## V_Si close to the interface of amorphous SiO2 deposited on amorphous InGaZnO4, 1.8 Å into the amorphous SiO2 from interface 1
HSE06 hybrid DFT results
remark: one site in one model; shallow levels aren't counted; includes a wider rearrangement of the stack
most stable defect charge state with the Fermi energy at the amorphous InGaZnO4 valence-band edge: 2 e
stable charge state at the CBM of amorphous InGaZnO4: -4 e

## adsorbed Ta monomer on compressively strained Ti(0001) (3%, biaxial)
transition-state theory on PBEsol results
remark: not checked against measurements; the program warned about an electronic state; the clean slab's structure differs between functionals
single-path hopping rate in the most favorable direction at 25 °C: 7.6e+09 s⁻¹
single-path hopping rate in the most favorable direction at 100 °C: 2e+10 s⁻¹